Computed values

Q: What does ωB97M-V//PBE0-D3(BJ) give for the gas-phase reaction ZrCp2Me2 + HF → ZrCpMe2F + CpH (remark: not checked against measurements; the barrier from the reactants' complex may be much higher)?
A: The one-step activation enthalpy at 298 K relative to the separated reactants is 66.9 kJ/mol, the ΔG^‡ at 298 K, 1 bar for one step, referenced to isolated reactants is 106 kJ/mol, the ΔG^‡ at 500 K, 1 bar for one step, referenced to isolated reactants is 133 kJ/mol and the ΔG^‡ at 700 K, 1 bar for one step, referenced to isolated reactants is 161 kJ/mol.

Q: What does r²SCAN give for polar orthorhombic (Pca21) Hf0.5Zr0.5O2 with Ti on 6.25% of the cation sites (clamped to the polar phase's (001) plane at -2% biaxial strain, in its own lowest orientation, one quasi-random Hf15Zr15Ti2O64 cell) (remark: not checked against measurements)?
A: The short lattice constant of the pseudocubic cell is 4.930 Å, the intermediate pseudocubic lattice parameter is 5.160 Å and the largest of the three pseudocubic cell lengths is 5.281 Å.

Task: estimate the r²SCAN result for an O atom (bonded to 1 In, 1 Ga and 1 Zn; 3.28 Å from the defect) at an O vacancy (charge 0; the missing O was bonded to 1 In, 1 Ga and 1 Zn; nearest metals Ga at 1.6 Å, Zn at 1.6 Å, In at 2.0 Å, In at 3.5 Å and Ga at 3.6 Å) in amorphous oxide with a metal composition of In:Ga:Zn = 2:1:2 (remark: not checked against measurements; a learned potential made the glass; with the core hole its sign may differ).
Answer: initial-state O 1s core-level binding energy shift relative to the O average in the defect-free film -0.36 eV and initial-state O 1s core-level binding energy shift relative to the same atom in the defect-free structure -0.03 eV

Task: estimate the LAK on r2SCAN geometries result for a Zn atom (bonded to 3 O at 1.87 to 1.95 Å) in amorphous oxide with a metal composition of In:Ga:Zn = 4:2:3 (defect-free, quenched sample 3) (remark: such values missed their lab check; a learned potential made the glass).
Answer: ⁶⁷Zn NMR quadrupolar coupling parameter C_Q 54.0 MHz

Q: What does optB88-vdW//rev-vdW-DF2 give for CCHCHCO/Ru(0001) (remark: the same calculation in rev-vdW-DF2 missed its lab check)?
A: The formation energy w.r.t. CH4(g) + H2O(g) + H2(g) is 3.69 eV.

Q: What does a collision-limit estimate on PBE0-D3(BJ) give for the gas-phase reaction As(OMe)3 → As(OMe)2 + OMe (remark: not checked against measurements)?
A: The log10 of the upper limit to the high-pressure-limit rate constant (s⁻¹) at 200 °C is -14.6, the log10 of the upper limit to the high-pressure-limit rate constant (s⁻¹) at 300 °C is -8.8 and the log10 of the upper limit to the high-pressure-limit rate constant (s⁻¹) at 400 °C is -4.6.

Task: estimate the scalar-relativistic CCSD(T) result for a two-atom system of uncharged He and Ni in free space (lowest electronic state found, relative to the separate atoms) (remark: not checked against measurements).
Answer: V(r = 0.6 Å) 66.08 eV, V(r = 0.7 Å) 38.45 eV, V(r = 0.8 Å) 22.38 eV, V(r = 0.9 Å) 12.91 eV, V(r = 1 Å) 7.421 eV and V(r = 1.1 Å) 4.334 eV

Task: estimate the HSE06 on r2SCAN geometries result for an O atom (bonded to 1 In and 3 Ga; to 1 In and 2 Ga without the defect; 2.83 Å from the defect) at an O vacancy holding one H (charge +1; as H on metal; the missing O was bonded to 1 In and 2 Ga; nearest metals Ga at 1.8 Å, Ga at 2.0 Å, In at 2.5 Å, In at 3.2 Å and Zn at 3.2 Å) in amorphous InGaZnO4 (cooled at 270 K/ps) (remark: such values missed their lab check; a learned potential made the glass; includes a lasting rearrangement of the glass; the sign means little, as η is near 1).
Answer: oxygen-17 quadrupolar coupling C_Q -4.11 MHz